Calculated properties

[r2SCAN meta-GGA] SrCu4As3 [P4/mmm]: main component V_zz of the EFG tensor at Sr = -0.03 ×10²¹ V/m², main component V_zz of the EFG tensor at Cu = 0.64 ×10²¹ V/m², asymmetry parameter η of the Cu EFG tensor = 0.07, magnitude of C_Q(Cu) = 3.41 MHz, highest zero-field quadrupole resonance frequency of the Cu nuclei = 1.71 MHz